First-principles data

Y3FeIn (Pm-3m)
functional: DFT (PBEsol)
DOS near EF (about ±0.2 eV): 0.806 states/eV per atom

Ba2CoB2O6 (R-3m), under biaxial strain of +2.4% in the (0001) plane
functional: DFT (PBEsol)
average volume per atom: 12.4 Å^3/atom

Fe2N (P-3m1)
functional: PET-OMat-S (machine-learned potential)
energy relative to the P-31m phase: 110.8 meV/atom

Pb4HgSeTe4 (I4/mmm)
functional: SCAN
remark: doubtful
n(589 nm): 4.776

PuIn2 (Fd-3m)
functional: PET-OMat-S (machine-learned potential)
K0: 49 GPa

Ag2HgGeSe2Te2 (P1)
functional: DFT (r2SCAN)
configurational energy (Fmm2 ordering taken as zero): 33.88 meV/atom

montroydite (HgO), under uniaxial strain of +0.75% in the [100] direction
functional: rev-vdW-DF2
remark: doubtful
hole effective mass mh* harmonically averaged over directions: 1.269 mₑ

87R-SiC (R3m), under biaxial strain of +2.4% in the (11-20) plane
functional: PET-OMat-S+D3(BJ) (machine-learned potential)
E(ε) − E(0): 19.53 meV/atom
average in-plane stress (tensile positive): 12.28 GPa

Nb3CrAl2C2 (P3m1)
functional: DFT (r2SCAN)
enthalpy of formation: -0.45 eV/atom

Hf3Sn (Pm-3m)
functional: LDA+U
DOS near EF (about ±0.2 eV): 0.988 states/eV per atom
average vF: 3.246 10⁵ m/s

Ni2AuSn4 (R-3m), +3.6% biaxial strain in the (11-20) plane
functional: TASK
calculated band gap Eg: 0.00 eV

SrAs4O6Br2 (I4/mmm)
functional: rVV10
DOS near EF (about ±0.4 eV): 0.133 states/eV per atom